Simulation summary

Within r²SCAN+rVV10, W(CO)₆ on hydroxylated anatase TiO₂(001) with 4.7 terminal OH per nm² (adsorbed without dissociation, 0.78/nm²) (remark: not checked against measurements; the real surface's reconstruction is left out) is found to have an adsorption energy, defined as E(adsorbate/surface) − E(surface) − E(free adsorbate) of -0.59 eV. MoO₂Cl₂/m-HfO₂(001) (clean surface) (adsorbed without dissociation, 0.95/nm²) was studied in RPBE-D3//r²SCAN+rVV10 (remark: not checked against measurements; partly dissociated, with a bond stretched by over 18%; the surface is metastable, as it has a lower form; at best metastable, as a reacted form is lower in r2SCAN+rVV10; a bond of the surface opens), where its adsorption energy, defined as E(adsorbate/surface) − E(surface) − E(free adsorbate) equals -2.84 eV. Within rev-vdW-DF2, SiI3N(C(CH3)(NCH3))(CH3) adsorbed on Ni/Si-terminated NiSi(111) (remark: this method missed its lab check; a lower, chelated state may have been missed; some starts fell apart, so it may be short-lived) is found to have an energy of adsorption (negative = exothermic) of -1.20 eV and an E_f vs. CH₄(g), NH₃(g), SiH₄(g), HI(g) and H₂(g) of 0.63 eV. Within optB88-vdW//rev-vdW-DF2, SiH3I adsorbed on Si/Ti-terminated Ti5Si3(0001) (remark: the same calculation in rev-vdW-DF2 missed its lab check; the program warned about an electronic state; an adsorbate has partly split) is found to have an energy of adsorption (negative = exothermic) of -2.79 eV and a formation energy relative to SiH₄(g), HI(g) and H₂(g) of -3.46 eV. Within r²SCAN+rVV10, SiMe3Cl adsorbed on amorphous Al2O3 with 7.2 OH per nm² (coverage 0.90 per nm², intact) (remark: not checked against measurements; one small patch, and a learned potential made the glass; the surface is metastable, as it has a lower form; at best metastable, as a reacted form is lower in r2SCAN+rVV10) is found to have an adsorption energy, defined as E(adsorbate/surface) − E(surface) − E(free adsorbate) of -0.71 eV. Within rev-vdW-DF2//r²SCAN+rVV10, Ta(NMe2)5 adsorbed on Si(100)-(2×1), with one F on each dimer atom (adsorbed without dissociation, 0.85/nm²) (remark: not checked against measurements; at best metastable, as a reacted form is lower in r2SCAN+rVV10) is found to have an adsorption energy, defined as E(adsorbate/surface) − E(surface) − E(free adsorbate) of -0.80 eV. Within optB88-vdW//rev-vdW-DF2, HiPr-amd adsorbed on Cu(111) (HiPr-amd: N,N'-diisopropylacetamidine) (remark: the same calculation in rev-vdW-DF2 missed its lab check) is found to have an energy of adsorption (negative = exothermic) of -1.24 eV and a formation energy relative to CH₄(g), NH₃(g) and H₂(g) of 5.39 eV. Within r²SCAN+rVV10, H2O adsorbed on GaN(0001), with three Cl for every four top Ga atoms (coverage 0.95 per nm², intact) (remark: not checked against measurements; distant slab atoms move, so it may depend on the cell's size; the slab has an unscreened polarization field) is found to have an adsorption energy, defined as E(adsorbate/surface) − E(surface) − E(free adsorbate) of -1.04 eV. NH2 adsorbed on a free monolayer of MoS2, with one top S in 16 missing (coverage 0.72 per nm², intact) was studied in ωB97M-V//r²SCAN+rVV10 (remark: not checked against measurements), where its adsorption energy, defined as E(adsorbate/surface) − E(surface) − E(free adsorbate) equals -3.79 eV. Within r²SCAN+rVV10 in VASP, Mo(C₆H₆)₂ adsorbed on amorphous SiO₂ (OSiMe3: 2.1 nm⁻², OH: 2.1 nm⁻²) (adsorbed without dissociation, 0.69/nm²) (remark: not checked against measurements; one small patch, and a learned potential made the glass; the surface is metastable, as it has a lower form) is found to have an adsorption energy, defined as E(adsorbate/surface) − E(surface) − E(free adsorbate) of -0.91 eV. aniline adsorbed on bare AlN(10-10) (adsorbed without dissociation, 1.08/nm²) was studied in ωB97M-V//r²SCAN+rVV10 (remark: not checked against measurements), where its adsorption energy, defined as E(adsorbate/surface) − E(surface) − E(free adsorbate) equals -2.44 eV. pyrrole adsorbed on bare RuO2(110) (adsorbed without dissociation, 0.85/nm²) was studied in rev-vdW-DF2 (remark: the same calculation in r2SCAN+rVV10 missed its lab check), where its adsorption energy, defined as E(adsorbate/surface) − E(surface) − E(free adsorbate) equals -1.73 eV. CH4 adsorbed on bare bixbyite Y2O3(111) (coverage 0.52 per nm², intact) was studied in ωB97M-V//r²SCAN+rVV10, where its adsorption energy, defined as E(adsorbate/surface) − E(surface) − E(free adsorbate) equals -0.35 eV. adsorbed H₂S on a bare β-Si₃N₄ (0001) surface (adsorbed without dissociation, 0.67/nm²) was studied in RPBE-D3//r²SCAN+rVV10 (remark: not checked against measurements; the surface is metastable, as it has a lower form; at best metastable, as a reacted form is lower in r2SCAN+rVV10), where its adsorption energy, defined as E(adsorbate/surface) − E(surface) − E(free adsorbate) equals -1.34 eV. HfCp2Me2 adsorbed on bare Ru(0001) (adsorbed without dissociation, 0.99/nm²) was studied in vdW-DF2 (remark: the same calculation in r2SCAN+rVV10 missed its lab check; at best metastable, as a reacted form is lower in r2SCAN+rVV10), where its adsorption energy, defined as E(adsorbate/surface) − E(surface) − E(free adsorbate) equals -0.61 eV. Within r²SCAN+rVV10//rev-vdW-DF2, Rh(CH₂CHCH₂)₃* on NH-precovered Rh(111), 5.7 NH nm⁻² (supercell area of 1.57 nm²) (remark: the same calculation in rev-vdW-DF2 missed its lab check on clean surfaces; the slab's lower magnetic state isn't used) is found to have an energy of adsorption (negative = exothermic) of -0.90 eV. Within HSE06-D3//r²SCAN+rVV10, AsH₃ on clean MgO(100) (adsorbed without dissociation, 0.71/nm²) (remark: not checked against measurements) is found to have an adsorption energy, defined as E(adsorbate/surface) − E(surface) − E(free adsorbate) of -0.49 eV. COS on hydroxylated monoclinic ZrO₂(-111) with 4.5 bridging OH per nm² (adsorbed without dissociation, 0.75/nm²) was studied in ωB97M-V//r²SCAN+rVV10 (remark: not checked against measurements; a bond of the surface opens), where its adsorption energy, defined as E(adsorbate/surface) − E(surface) − E(free adsorbate) equals -1.24 eV. SiH₃(NiPr₂) on 1 ML OH-capped 4H-SiC(0001) (one OH atop each top Si) (adsorbed without dissociation, 1.02/nm²) was studied in r²SCAN+rVV10 (remark: not checked against measurements; an idealized termination), where its adsorption energy, defined as E(adsorbate/surface) − E(surface) − E(free adsorbate) equals -0.55 eV. Within r²SCAN+rVV10//rev-vdW-DF2, CH₃CHCHC(CH₃)O adsorbed on the Al/Ir termination of IrAl(110) (remark: the same calculation in rev-vdW-DF2 missed its lab check) is found to have an energy of adsorption (negative = exothermic) of -2.16 eV and a formation energy relative to CH₄(g), H₂O(g) and H₂(g) of 3.92 eV. CH₄ adsorbed on the clean α-MoO₃(010) surface (adsorbed without dissociation, 0.77/nm²) was studied in rev-vdW-DF2//r²SCAN+rVV10, where its adsorption energy, defined as E(adsorbate/surface) − E(surface) − E(free adsorbate) equals -0.08 eV. CH3CN adsorbed on Co/Si-terminated CoSi(100) was studied in optB88-vdW//rev-vdW-DF2 (remark: the same calculation in rev-vdW-DF2 missed its lab check), where its energy of adsorption (negative = exothermic) equals -1.27 eV and its formation energy relative to CH₄(g), NH₃(g) and H₂(g) equals 2.03 eV. Within rev-vdW-DF2, HCN* on CN-precovered Ir(111), 6.8 CN nm⁻² (supercell area of 1.03 nm²) (remark: this method missed its lab check on clean surfaces; the search may have missed a lower arrangement of the layer) is found to have an energy of adsorption (negative = exothermic) of -1.41 eV and a shift in adsorption energy vs. the clean surface (positive if weaker) of 0.00 eV. CH3CH2CH2CH3 adsorbed on Co(0001) was studied in optB88-vdW//rev-vdW-DF2 (remark: the same calculation in rev-vdW-DF2 missed its lab check), where its energy of adsorption (negative = exothermic) equals -0.55 eV and its E_f (vs. CH₄(g), H₂(g)) equals 1.41 eV. SiMe3(NMe2) adsorbed on fluorinated β-Ga2O3(010), with 2.9 terminal F and 8.7 bridging F per nm² (coverage 0.73 per nm², intact) was studied in rev-vdW-DF2//r²SCAN+rVV10 (remark: not checked against measurements; the surface is metastable, as it has a lower form), where its adsorption energy, defined as E(adsorbate/surface) − E(surface) − E(free adsorbate) equals -1.57 eV. Co(CO)₄* on Si-terminated CoSi₂(111) was studied in r²SCAN+rVV10//rev-vdW-DF2 (remark: the same calculation in rev-vdW-DF2 missed its lab check), where its energy of adsorption (negative = exothermic) equals -2.08 eV and its formation energy relative to Co(s), CH₄(g), H₂O(g) and H₂(g) equals 7.75 eV. CF3 adsorbed on bare RuAl(110) (coverage 1.00 per nm², intact) was studied in rev-vdW-DF2 (remark: the same calculation in r2SCAN+rVV10 missed its lab check; at best metastable, as a reacted form is lower in r2SCAN+rVV10), where its adsorption energy, defined as E(adsorbate/surface) − E(surface) − E(free adsorbate) equals -2.31 eV. Mo((CH3)3CN)2(N(CH3)2)2 adsorbed on Mo(110) was studied in rev-vdW-DF2 (remark: this method missed its lab check), where its energy of adsorption (negative = exothermic) equals -4.68 eV and its formation energy relative to Mo(s), CH₄(g), NH₃(g) and H₂(g) equals 5.84 eV. Within rev-vdW-DF2, atomic F adsorbed on TiN(111), with a full layer of F in the places of the next N (surface concentration 1.08E14 cm-2) (remark: not checked against measurements; an idealized termination; a bond of the surface opens) is found to have an adsorption energy, defined as E(adsorbate/surface) − E(surface) − E(free adsorbate) of -3.98 eV and a ΔE_ads relative to ½ F₂(g) of -2.80 eV. Within optB88-vdW//rev-vdW-DF2, MoF₅ on the Mo/Si-terminated (110) surface of tetragonal MoSi₂ (remark: the same calculation in rev-vdW-DF2 missed its lab check) is found to have an energy of adsorption (negative = exothermic) of -3.57 eV and a formation energy with Mo(s), HF(g) and H₂(g) as reference states of -4.60 eV. Within ωB97M-V//r²SCAN+rVV10, GaMe3 adsorbed on a free monolayer of h-BN (adsorbed without dissociation, 0.74/nm²) (remark: not checked against measurements) is found to have an adsorption energy, defined as E(adsorbate/surface) − E(surface) − E(free adsorbate) of -0.60 eV. Within r²SCAN+rVV10//rev-vdW-DF2, SiCl₃OCH(CH₂N(CH₃)₂)(CH₃)/Si-terminated NiSi₂(111) (remark: the same calculation in rev-vdW-DF2 missed its lab check) is found to have an energy of adsorption (negative = exothermic) of -1.29 eV and a formation energy (against CH4(g), NH3(g), H2O(g), SiH4(g), HCl(g) and H2(g)) of 0.25 eV.